DFT results

PBEsol gives a (110) slab of La3TiO (lanthanum titanium oxide) in Pm-3m, No. 221 (remark: perhaps lowered by a distortion) a surface energy of 1.08 J/m². r2SCAN predicts that a (20-21) slab of Nd-Mg-Hg compound NdMgHg in P-62m, No. 189 has a surface energy of 1.01 J/m². r2SCAN gives the (210) surface of CaAgSb in Pnma a surface energy of 0.58 J/m². r2SCAN gives a (411) slab of Ca2ScGaO5 (calcium scandium gallium oxide) in Ima2, No. 46 (remark: may be polar) a surface energy of 1.45 J/m². r2SCAN gives a (01-15) slab of Hf-Mn-Ni compound Hf2Mn3Ni in R-3m, No. 166 a surface energy of 2.22 J/m². r2SCAN gives a (201) slab of Zr3TaN2 (zirconium tantalum nitride) in Cmcm, No. 63 a surface energy of 2.29 J/m². r²SCAN+rVV10 predicts that the (001) surface of Hg8Zn3MoTe12 in P1 has a surface energy of 0.31 J/m². r2SCAN predicts that a (101) slab of AlCaFO4Sr2 in Ima2, No. 46 (remark: may be polar) has a surface energy of 1.60 J/m². r2SCAN predicts that a (10-10) slab of AsCV2 MAX phase has a surface energy of 1.60 J/m². r2SCAN predicts that a (110) slab of LiAlSe2 (lithium aluminum selenide) in Pna21, No. 33 has a surface energy of 0.53 J/m². r2SCAN predicts that a (110) slab of Mg-Cu-Au compound Mg3CuAu4 in P4/mmm, No. 123 has a surface energy of 0.96 J/m². r2SCAN gives a (103) slab of Lu2BiO2 (lutetium bismuth oxide) in I4/mmm, No. 139 a surface energy of 0.89 J/m².